Within HSE06, the Cu_i defect in ferroelectric orthorhombic ZrO2 (remark: this charge state isn't settled) is found to have a distance from the Cu atom to its nearest neighbour, O (charge -2) of 2.03 Å and a distance from the Cu atom to its nearest neighbour, O (charge -3) of 2.01 Å.